Computed values

transition-state theory on rev-vdW-DF2//r2SCAN+rVV10 predicts that MoCl5 adsorbed on a full inhibitor layer of aniline (bound by aniline → C6H6N* + H*; 2.7 per nm²), less one molecule per cell, on bare NiSi(010) slab cut from the Pnma cell with b as its shortest edge (1.13 nm² surface unit cell, gas-phase pressure of 10 Pa) (remark: not checked against measurements; the slab has a lower form; with estimated vibrations) has a log₁₀ of the equilibrium fractional surface coverage of the undissociated molecule at 400 °C, reactions excluded of 0.0.
PW6B95-D3(BJ)//ωB97X-D3(BJ) predicts that the gas-phase protolysis Ir(MeCp)(cod) + CH3OH → Ir(CH3O)(cod) + MeCpH (MeCpH: 1-methylcyclopentadiene, cod: 1,5-cyclooctadiene) (remark: the same calculation in ωB97M-V missed its lab check on activation energies; the saddle lies below the separated products; part of the path wasn't followed, so the barrier may be higher) has an enthalpy of activation at 298 K (singlet pathway, from separated reactants) of 110.6 kJ mol⁻¹.
r2SCAN+rVV10//rev-vdW-DF2 gives the reaction CN* → C* + N* on Ru(0001) (remark: the same calculation in rev-vdW-DF2 missed its lab check; the barrier may be too low, as DFT didn't follow the whole path) an activation barrier relative to the adsorbed reactant of 1.47 eV.
r2SCAN + Boltzmann transport gives C49 TiSi2(001) with a flat, clean surface (primitive surface cell) (remark: this method missed its lab check on pure metals) a drift-momentum loss fraction 1 − p on electron scattering (specular = 0) of 0.230, an excess resistivity × film thickness per surface, thick-film limit, mean over current directions of 14.72 μΩ cm nm, a (ρ − ρ$_{bulk}$)·d per surface of a thick film, current parallel to [100] of 16.51 μΩ cm nm, a (ρ − ρ$_{bulk}$)·d per surface of a thick film, current parallel to [010] of 12.90 μΩ cm nm, a surface diffuseness 1 − p of the unrelaxed structure (0 = fully specular) of 0.214 and a slope of film resistivity versus inverse thickness per surface, thick-film limit, if surface scattering were fully diffuse of 64.03 μΩ cm nm.
r2SCAN molecular dynamics predicts that one impact of a neutral 12 eV H atom on bare Si(100), with buckled dimers (p(2×2)) (incident along the normal, aimed at a point 0.1 Å from the middle of the widest gap between the top atoms, on a line that passes 2.00 Å from Si 1.4 Å below the top and 0.10 Å from Si 2.7 Å below the top, slab at 0 K, depths below the host's highest atom, negative above it) (remark: one trajectory, not a mean) has an instantaneous depth of the bombarding particle 0.2 fs into the trajectory of -0.86 Å, an instantaneous depth of the bombarding particle 1.5 fs into the trajectory of -0.23 Å, an instantaneous depth of the bombarding particle 2.8 fs into the trajectory of 0.40 Å, an instantaneous depth of the bombarding particle 4.1 fs into the trajectory of 1.03 Å, an instantaneous depth of the bombarding particle 5.4 fs into the trajectory of 1.65 Å and an instantaneous depth of the bombarding particle 6.4 fs into the trajectory of 1.86 Å.
PBE0-D3(BJ)//ωB97X-D3(BJ) predicts that the gas-phase dissociative electron attachment e⁻ + ZnMePh → ZnMe⁻ + Ph (remark: not checked against measurements) has a thermodynamic energy threshold E$_{thr}$ at 0 K of 2.65 eV.
DFT-HSE06 predicts that an oxygen divacancy (VO–VO) in magnesium oxide (charge +1, spin 1/2, about D2h symmetry, nucleus: Mg with 5 O at 2.03 to 2.10 Å, with the most spin, mean of 4 alike) (remark: the isotropic part lacks core polarization) has an isotropic part of the ²⁵Mg hyperfine tensor of -10.8 MHz and a ²⁵Mg axial hyperfine parameter b (A∥ = a + 2b) of -1.21 MHz.
RPBE on rescaled rev-vdW-DF2 geometries predicts that a single aluminum atom substituted into the copper lattice 2.1 Å beneath the (111) face (remark: the same calculation in rev-vdW-DF2 missed its lab check on pure metals) has a substitutional energy of Al at the Cu site (μ_Al and μ_Cu from the pure solids) of -0.64 eV and an energy of segregation from the corresponding site 4.1 Å deep to this site (negative if favorable) of 0.06 eV.
LAK on r2SCAN geometries predicts that a Zn atom (neighbours O at 1.93, 1.97, 2.03 and 2.08 Å; H at 1.72 Å; nearest metal In at 3.02 Å; 1.72 Å from the defect) at interstitial H (charge 0; as H on metal; nearest metals Zn at 1.7 Å, In at 1.9 Å, In at 3.4 Å, In at 3.5 Å and Zn at 3.6 Å) in non-crystalline In–Ga–Zn oxide with [In]:[Ga]:[Zn] = 3:1:1 (remark: a learned potential made the glass; the structure isn't a minimum in HSE06; this form is never the stable one in HSE06) has a l = 0 component of the spin population in the atom's PAW augmentation sphere of -0.014 electrons, a spin-up minus spin-down p occupancy of the atom's PAW sphere of -0.012 electrons and an on-site d spin population (PAW sphere) of 0.107 electrons.
r2SCAN-D4/SMD//B3LYP-D4 with 12 explicit outer waters gives the aqueous equilibrium [WF6(H2O)] + F⁻ ⇌ [WF7]⁻ + H2O (remark: the same calculation in ωB97M-V/SMD missed its lab check; the method's mean absolute error on like measurements is 1.9 log units; a species often fell apart among outer waters) a log stability constant (log₁₀ K) at 25 °C of 3.1.
r2SCAN+rVV10 predicts that a rutile TiO$_{2}$ supercell (8 formula units) containing 1 oxygen vacancy and 2 Al substituting for Ti (fully strained (110) epilayer on MoO$_{2}$, lowest-energy configuration sampled, SG P1, axes as in ideal rutile, a ≤ b) (remark: this method missed its lab check; the cell is polar, so this may be a frozen ferroelectric's response; r2SCAN+rVV10 missed a lab check of how strain shifts anatase's soft mode; undoped rutile TiO2 comes out much too soft) has an ω$_{soft}$ (E ∥ a) of 88 cm-1, a polar soft-mode frequency ω$_{SM}$ along b of 88 cm-1, a wavenumber of the soft transverse optical phonon polarised along c of 139 cm-1, a soft-mode fraction of the ionic dielectric tensor component ε$_{ion}$,aa of 0.48, a soft-mode share of the b-axis lattice permittivity of 0.48 and a soft-mode fraction of the ionic dielectric constant along c of 0.16.
transition-state theory on r2SCAN+rVV10 with rev-vdW-DF2's prefactor predicts that one W atom adsorbed on the Ta-terminated side of a clean θ-TaN(0001) slab (remark: this method missed its lab check on barriers; the slab's magnetism may be an artefact) has a per-path rate constant for hopping in the lowest-barrier direction at 25 °C of 670000 s⁻¹, a per-path rate constant for hopping in the lowest-barrier direction at 100 °C of 1.3e+07 s⁻¹, a per-path rate constant for hopping in the lowest-barrier direction at 250 °C of 3.9e+08 s⁻¹ and a per-path rate constant for hopping in the lowest-barrier direction at 400 °C of 2.6e+09 s⁻¹.